{"compound": "tetragonal (P4mm) PbZr0.5Ti0.5O3(001) sandwiched between MoO2-terminated SrMoO3(001) electrodes under short-circuit conditions", "system": "17 cation planes thick, ending in PbO, ordered alloy, cubic perovskite SrMoO3 strained to fit the film, abrupt single-domain model, planes counted from the interface that the polarization points away from", "method": "r²SCAN+rVV10", "remark": "not checked against measurements", "mean cation Bader charge in cation plane 7 [e]": 1.40, "mean cation Bader charge in cation plane 8 [e]": 2.46, "mean cation Bader charge in cation plane 9 [e]": 1.40, "mean cation Bader charge in cation plane 10 [e]": 2.46, "mean cation Bader charge in cation plane 11 [e]": 1.40, "mean cation Bader charge in cation plane 12 [e]": 2.46}